Computed values

Formula & Case & Theory & Remark & Energy cost of releasing the etch product from the surface into the gas phase [eV] \\
\hline
α-AlF3(01-12) with a single AlF3 ad-unit & reaction Al(dmae)* + 2 F* → AlF2(dmae)(g) (dmae = 2-dimethylaminoethoxide) at the added Al atom (originally bonded to 5 F), surface area of 1.92 nm² per cell & rev-vdW-DF2//r2SCAN+rVV10 & not checked against measurements & 3.02 \\
ZnF2(101) & reaction Zn(CH3)* + F* → Zn vacancy + ZnF(CH3)(g) at a top Zn atom (originally bonded to 5 F), 1.32 nm² cell & RPBE//r2SCAN+rVV10 & not checked against measurements & 0.80 \\
GaF3(01-12) with one added GaF3 unit & reaction GaI* + 2 F* → GaF2I(g) at the added Ga atom (originally bonded to 6 F), 2.01 nm² cell & ωB97M-V//r2SCAN+rVV10 & not checked against measurements & 2.70 \\
β-ZrF4(100) & reaction Zr(OH)4* → Zr vacancy + Zr(OH)4(g) at a top Zr atom (originally bonded to 6 F), 1.54 nm² cell & rev-vdW-DF2//r2SCAN+rVV10 & not checked against measurements & 3.50 \\
FeF3(01-12) at its fivefold site & reaction Fe* + 3 F* → Fe vacancy + FeF3(g) at a top Fe atom (originally bonded to 5 F), 1.33 nm² cell & RPBE//r2SCAN+rVV10 & not checked against measurements & 2.60 \\
(10-14)-oriented MnCl2 surface & reaction Mn(CF3COO)2* → Mn vacancy + Mn(CF3COO)2(g) at a top Mn atom (originally bonded to 5 Cl), surface area of 1.58 nm² per cell & RPBE//r2SCAN+rVV10 & not checked against measurements & 0.33 \\
fluorine-passivated β-Ga2O3(010) with 11.6 fluorine atoms per nm² & reaction Ga(CF3COO)* + 2 F* → Ga vacancy + GaF2(CF3COO)(g) at a top Ga atom (originally bonded to 3 F and 2 O), surface area of 1.37 nm² per cell & HSE06-D3(BJ)//r2SCAN+rVV10 & not checked against measurements; the surface is metastable, as it has a lower form & 5.01 \\
fluorinated m-HfO2(-111) with 18.3 F/nm² & reaction Hf(PEt3)2* + 4 F* → Hf vacancy + HfF4(PEt3)2(g) at a top Hf atom (originally bonded to 6 F; already out on the surface, 6.3 Å from its lattice site), reconstructed surface, 1.31 nm² cell & RPBE//r2SCAN+rVV10 & not checked against measurements; crowded by its periodic images; the surface has many rebuilt forms, and lower ones may exist; the surface is metastable, as it has a lower form & 0.63 \\
(001)-oriented SnF4 surface & reaction Sn(OH)3* + F* → Sn vacancy + SnF(OH)3(g) at a top Sn atom (originally bonded to 6 F), surface area of 1.65 nm² per cell & HSE06-D3(BJ)//r2SCAN+rVV10 & not checked against measurements & 5.03 \\
5-fold site on the ScF3(100) surface & reaction Sc(en)* + 3 F* → Sc vacancy + ScF3(en)(g) (en = ethylenediamine) at a top Sc atom (originally bonded to 5 F), surface area of 1.62 nm² per cell & r2SCAN+rVV10 & not checked against measurements; includes a rearrangement of the surface; the vacancy's form may be peculiar to r2SCAN+rVV10 & 5.79 \\
(10-14)-oriented FeCl2 surface & reaction Fe(py)* + 2 Cl* → Fe vacancy + FeCl2(py)(g) (py = pyridine) at a top Fe atom (originally bonded to 5 Cl), surface area of 1.50 nm² per cell & rev-vdW-DF2//r2SCAN+rVV10 & not checked against measurements; includes a rearrangement of the surface; its electronic state is in doubt; the vacancy's form may be peculiar to r2SCAN+rVV10 & 1.28 \\
ZnCl2(100) (δ polymorph) & reaction Zn(tfac)2* → Zn vacancy + Zn(tfac)2(g) (tfac = trifluoroacetylacetonate) at a top Zn atom (originally bonded to 4 Cl), surface area of 1.82 nm² per cell & rev-vdW-DF2//r2SCAN+rVV10 & not checked against measurements; a state may be metastable & 1.46 \\